DFT results

stannic oxide (space group Pnma, no. 62) by MACE-MPA-0 (machine-learned potential) => energy of formation -1.74 eV per atom [measured: SnO2 (rutile, P42/mnm): formation enthalpy -138.8 kcal/mol]
Cu3LaPtY3 (space group Pmm2, no. 25) by r2SCAN+rVV10 => energy of formation -0.50 eV per atom
AlAs6In6Sb (space group R3m, no. 160) by HSE06 => energy of formation -0.34 eV per atom
CoFeSi (space group P-62m, no. 189) by HSE06 (remark: doubtful: it includes the strain energy of another functional's geometry) => energy of formation -0.23 eV per atom
SrIn5 (space group P6/mmm) by PBEsol => energy of formation -0.26 eV per atom
ordered ZrRhIn0.75Ga0.25 (space group Imm2, no. 44) by LAK (remark: doubtful: it includes the strain energy of another functional's geometry) => energy of formation -0.53 eV per atom
AlGe2V8 (space group C2/m, no. 12) by r2SCAN => energy of formation -0.27 eV per atom
Al4Cu3Ir4Mo (space group C2, no. 5) by PET-OMat-S (machine-learned potential) => energy of formation -0.33 eV per atom
AcSbOSe2 (space group P4/nmm), sheet, 1 layer by r2SCAN+rVV10 => energy of formation -1.80 eV per atom
copper(II) carbodiimide (space group Cmcm, no. 63) by SevenNet-l3i5 (machine-learned potential) => energy of formation 0.30 eV per atom
As5Bi3Se12 (space group Pm, no. 6) by PBEsol => energy of formation -0.17 eV per atom
ordered FeSbSe0.75S0.25 (space group P1, no. 1) by MACE-MPA-0 (machine-learned potential) => energy of formation -0.28 eV per atom